DFT results

[rev-vdW-DF2] CHCC on the (001) face of Al/Cu-terminated η2-CuAl in the b < c < a setting (remark: this method missed its lab check): formation energy (against CH4(g) and H2(g)) = 4.91 eV
[DFT-HSE06] As substituting for Si near the interface between Si4O5N2 and Si(001), 1.6 Å into the amorphous Si4O5N2 from interface 2, at a site bonded to 1 N + 3 O, Fermi level at the VBM of Si, against grey As and Si (remark: one site in one model; includes a wider rearrangement of the stack; not converged with the cell's size; not checked against measurements): formation energy (charge +1) = 4.12 eV
[HISS] substitutional Cl on the O site in amorphous Ga-Zn-O (Ga:Zn = 5:1), at an O site originally bonded to Ga at 1.81 Å, Ga at 1.92 Å, Zn at 2.02 Å, Fermi level at the conduction band minimum, against ½Cl2 and ½O2 (remark: a learned potential made the glass; not checked against measurements; one site in one model): formation energy (charge +1) = 3.06 eV
[HISS] oxygen interstitial defect in a-In-Zn-O, In/Zn = 5/1, at a site where it rests at charge 0 as a peroxide ion, with O bonded to In at 2.31 Å, In at 2.36 Å, In at 2.42 Å, and O bonded to Zn at 2.06 Å, In at 2.20 Å, In at 2.39 Å, Fermi level at the conduction band minimum, against ½O2 (remark: a learned potential made the glass; not checked against measurements, and a related check on crystals missed; a single hole may be bound too weakly; one site in one model; a lower form of another sort isn't counted): formation energy (charge -1) = 0.22 eV
[HSE06+D3(BJ)] H interstitial near the amorphous SiO2/monolayer MoS2 interface, 0.4 Å into the monolayer MoS2 from interface 2, bonded to 1 O at charge +1, bonded to 1 S at charge -1, Fermi level at the VBM of monolayer MoS2, against H2 molecules (remark: one site in one model; not checked against measurements): formation energy (charge 0) = 1.41 eV, formation energy (charge -1) = 3.26 eV
[optB88-vdW//rev-vdW-DF2] Ni(tmeda)Cl adsorbed on Al-terminated NiAl(100), tmeda: tetramethylethylenediamine (remark: the same calculation in rev-vdW-DF2 missed its lab check): formation energy (against Ni(s), CH4(g), NH3(g), HCl(g) and H2(g)) = 1.37 eV
[HISS] P-on-Si substitutional center near the interface of SiO2 with the polar basal planes of 4H-SiC, 2.3 Å into the amorphous SiO2 from interface 2, the C face, (000-1), of 4H-SiC against SiO2, at a site bonded to 1 C + 3 O, Fermi level at the VBM of 4H-SiC, against black P and Si (remark: one site in one model; its depth differs with its charge; not checked against measurements): formation energy (charge +1) = 0.02 eV
[DFT-r2SCAN] V_O+H complex in a-SnZnO with Sn:Zn = 1:2, mean over sites, Fermi level at the conduction band minimum, against ½O2 and ½H2 (remark: a learned potential made the glass; not checked against measurements; some of its traps are shallow in r2SCAN, and may ionise in a larger cell): formation energy (charge -1) = 4.55 eV
[DFT-HSE06] V_O defect in amorphous Ga-Sn-Zn oxide, Ga/Sn/Zn = 1/2/4, mean over 3 sites with 1 Sn + 3 Zn around the O site, Fermi level at the conduction band minimum, against ½O2 (remark: a learned potential made the glass; not checked against measurements; some of its traps are shallow in r2SCAN, and may ionise in a larger cell): formation energy (charge 0) = 3.09 eV
[HISS] O vacancy near the o-HfO2(100)/a-SiO2 interface, 1.9 Å into the amorphous SiO2 from interface 1, at a site bonded to 2 Si, Fermi level at the VBM of orthorhombic HfO2, against O2 molecules (remark: one site in one model; the defect moves or rebonds away from this site; not converged with the cell's size; not checked against measurements): formation energy (charge +2) = -0.52 eV
[rev-vdW-DF2] MoI adsorbed on tetragonal MoSi2(110) with mixed Mo/Si termination (remark: this method missed its lab check): formation energy (against Mo(s), HI(g) and H2(g)) = -0.45 eV
[r2SCAN+rVV10//rev-vdW-DF2] adsorbed CH3N(CH3)CH2CH2 on Al-terminated Ni2Al3(10-11) (remark: the same calculation in rev-vdW-DF2 missed its lab check): formation energy (against CH4(g), NH3(g) and H2(g)) = 2.15 eV
[HISS] near-interface V_Ga for Si3N4 on polar-face Al0.25Ga0.75N, 3.9 Å into the Al0.25Ga0.75N from interface 2, the N face, (000-1), of Al0.25Ga0.75N against Si3N4, at a site bonded to 4 N, Fermi level at the VBM of Al0.25Ga0.75N, against α-Ga (remark: one site in one model; a nearby site is lower; a lower state of another sort isn't counted; a hybrid's energy for a metal is a doubtful reference; not checked against measurements): formation energy (charge -1) = 9.78 eV
[rev-vdW-DF2] CHOH* on Rh(111) bearing 2.5 pre-adsorbed N,N′-dimethylacetamidinate (Me-amd) ligands per nm², 1.57 nm² cell, Me-amd: N,N'-dimethylacetamidinate (remark: this method missed its lab check on clean surfaces): formation energy (against CH4(g), H2O(g) and H2(g)) = 1.11 eV
[optB88-vdW//rev-vdW-DF2] Al(CH3CH(CH2)CH3)(iPr-amd) adsorbed on Al/Cu-terminated θ-CuAl2(101), iPr-amd: N,N'-diisopropylacetamidinate (remark: the same calculation in rev-vdW-DF2 missed its lab check): formation energy (against Al(s), CH4(g), NH3(g) and H2(g)) = 6.27 eV
[r2SCAN+rVV10//rev-vdW-DF2] RuO(cymene) adsorbed on Ru(10-15) precovered with 8.9 O per nm², 1.69 nm² cell, cymene: p-cymene (remark: the same calculation in rev-vdW-DF2 missed its lab check on clean surfaces; the layer rearranges into a higher form than its reference, and a lower one may exist; the layer has a lower arrangement that the search missed; the search may have missed a lower arrangement of the layer): formation energy (against Ru(s), CH4(g), H2O(g) and H2(g)) = 7.98 eV